germanium (space group Fd-3m), Ga_Ge at the ISF on the (111) plane, charge 0, with its carrier, as in a heavily doped crystal by r2SCAN (VASP) → Bader charge of Ga (on the site nearest the fault plane) 0.3 e, shortest Ga-Ge distance (on the site nearest the fault plane) 2.439 Å, displacement of Ga off its site (on the site nearest the fault plane) 0.01 Å, Bader charge of Ga (far from the fault) 0.3 e, shortest Ga-Ge distance (far from the fault) 2.430 Å, displacement of Ga off its site (far from the fault) 0.00 Å
aluminum nitride, Bi-for-Al substitution, neutral, 1e20 defects/cm³ by HSE06 (partly with r2SCAN force constants) + T-matrix and Boltzmann transport (remark: the same calculation in r2SCAN missed its lab check) → mean phonon-defect scattering rate from the force-constant change alone (2 THz) 2.2 ns⁻¹, mean phonon-defect scattering rate from the force-constant change alone (3 THz) 21 ns⁻¹, mean phonon-defect scattering rate from the force-constant change alone (4 THz) 200 ns⁻¹, mean phonon-defect scattering rate from the force-constant change alone (6 THz) 160 ns⁻¹, mean phonon-defect scattering rate from the force-constant change alone (8 THz) 110 ns⁻¹, mean phonon-defect scattering rate from the force-constant change alone (12 THz) 53 ns⁻¹
amorphous SiO2 with 4.1 OH/nm², reaction OH* + FC6H4NH2 → C6H5FN* + H2O, 1.45 nm² cell by r2SCAN+rVV10 (remark: not checked against measurements; one patch of a glass that a learned potential made; the slab has a lower form) → reaction energy (from the separated reactants to the adsorbed products) -0.39 eV, reaction energy (from the separated reactants to the separated products) 0.11 eV, desorption energy of the gaseous product 0.51 eV
Co(acac)2 adsorbed on Si-terminated CoSi2(111) precovered with 4.0 Si per nm², 1.49 nm² cell, acac: acetylacetonate by rev-vdW-DF2 → shortest bond from adsorbate Co to surface Si 2.32 Å, shortest bond from adsorbate Co to surface Co 2.79 Å, shortest bond from adsorbate O to surface Si 1.79 Å, longest C-C bond length within the adsorbate 1.51 Å, longest Co-O bond length within the adsorbate 2.22 Å, longest C-O bond length within the adsorbate 1.36 Å
GaN (wurtzite), B content 4.17% of cation sites, (0001) film at +2% biaxial strain, one quasi-random Ga46B2N48 cell, single domain by LDA (remark: not checked against measurements) → elastic constant C11 338 GPa, elastic constant C12 108 GPa, elastic constant C13 93 GPa, elastic constant C33 379 GPa, elastic constant C44 102 GPa
gaseous (CF3)2CHOH, name: hexafluoroisopropanol by ωB97M-V//ωB97X-D3(BJ) (remark: not checked against measurements; spin-contaminated) → anion vertical detachment energy (the anion is rearranged) 4.53 eV
a-InGaZnO4, In atom (bonded to 5 O; 3.31 Å from the defect) at an O vacancy holding one H (charge -1; as H on metal; the missing O was bonded to 1 Ga and 2 Zn; nearest metals Zn at 1.9 Å, Ga at 2.0 Å, Zn at 2.1 Å, Ga at 2.6 Å and Zn at 2.9 Å) by r²SCAN (remark: not checked against measurements; a learned potential made the glass; metals trap two of the electrons, and in HSE06 such forms are almost never as stable as charge +1; includes a lasting rearrangement of the glass; without the cell's charged background, about 0.2 eV higher per unit of positive charge; with the core hole its sign may differ) → initial-state In 1s binding-energy shift (relative to its element's mean in the defect-free film) 0.04 eV, initial-state In 1s binding-energy shift (relative to the same atom without the defect) 0.11 eV
bare Mo(110) as against amorphous SiO2 with 4.1 × 10¹⁴ OH/cm², initial uptake of bis(cyclopentadienyl)ruthenium with no inhibitor, precursor at 10 Pa by transition-state theory on rev-vdW-DF2//r2SCAN+rVV10 (no better than guessing on published processes) (remark: this method missed its lab check on sticking probabilities; first steps on ideal surfaces, not a film's selectivity; one patch of a glass that a learned potential made; the slab has a lower form; this approach missed its lab check on selectivity; uptake on Mo(110) may be too high) → log10 of the uptake rate on Mo(110) over that on SiO2 (150 °C) 18.1, log10 of the uptake rate on Mo(110) over that on SiO2 (250 °C) 14.6, log10 of the uptake rate on Mo(110) over that on SiO2 (350 °C) 12.2
polar orthorhombic (Pca21) Hf0.5Zr0.5O2 with Ca on 6.25% of the cation sites and W on 6.25% of the cation sites, stress-free, one quasi-random Hf14Zr14Ca2W2O64 cell by GGA-PBEsol (remark: not checked against measurements) → mean optical permittivity 5.41
Al–Cl scission in adsorbed Al(N(CH3)2)3Cl yielding surface-bound Al(N(CH3)2)3 and Cl fragments on Al/Sc-terminated Al3Sc(111) by harmonic transition-state theory on optB88-vdW//rev-vdW-DF2 (remark: the same calculation in rev-vdW-DF2 missed its lab check on barriers) → log10 of the forward rate constant in s⁻¹ (200 °C) 7.3, log10 of the forward rate constant in s⁻¹ (300 °C) 8.6, log10 of the forward rate constant in s⁻¹ (400 °C) 9.5, log10 of the backward rate constant in s⁻¹ (300 °C, per site at unit coverages) 6.0
amorphous Si3N4 with 4.3 NH2 and 4.3 NH per 100 Å² of surface, reaction HfI4 → HfI3* + I*, 1.16 nm² cell by rev-vdW-DF2//r2SCAN+rVV10 (remark: not checked against measurements; its edge-sharing tetrahedra may be unusually reactive; one patch of a glass that a learned potential made; the slab has a lower form) → reaction energy (from the separated reactants to the adsorbed products) -1.94 eV
amorphous HfO2 with 6.7 OH per nm², reaction C5HF6O2* + H* → Hhfac at a full inhibitor layer of hexafluoroacetylacetone (enol) (bound by Hhfac + OH* → C5HO2F6* + H2O; 2.5 per nm²), 1.19 nm² cell by optB88-vdW//r2SCAN+rVV10 (remark: r2SCAN+rVV10 missed its lab check on layers' densities and losses; one patch of a glass that a learned potential made) → activation barrier 1.61 eV, reaction energy (to the adsorbed products) 1.59 eV, reaction energy (to the separated products) 2.41 eV, desorption energy of the gaseous product 0.82 eV
the reaction Mo(C6H6)(CO)3* → Mo(C6H6)(CO)2* + CO* on Mo(110) precovered with 11.4 O per nm², 1.75 nm² cell by RPBE//rev-vdW-DF2 (remark: the layer has a lower arrangement that the search missed; the layer rearranges into a higher form than its reference, and a lower one may exist; the clean surface's cell may differ in width) → energy of the transition state less that on the clean surface, both relative to the gas 3.79 eV
the gas-phase dissociative ionization e⁻ + WF6(NMe3) → WF6⁺ + NMe3 + 2 e⁻ by B2GP-PLYP-D3(BJ)//ωB97X-D3(BJ) (remark: not checked against measurements) → thermochemical threshold energy at 0 K 14.32 eV
the (010) surface of antipolar orthorhombic (Pbca) Hf0.5Zr0.5O2, long axis a, with water at a chemical potential of -1.5 eV from a free molecule's energy at 0 K, lowest termination found by r2SCAN+rVV10 (remark: this method missed its lab check) → surface energy 1.52 J/m²
silicon (100) surface, 2×1 dimer reconstruction, with one chlorine atom on each dimer atom, SnCl4 adsorbed, 1.18 nm² cell by rev-vdW-DF2//r2SCAN+rVV10 (remark: not checked against measurements) → molecular adsorption energy (negative if bound) -0.29 eV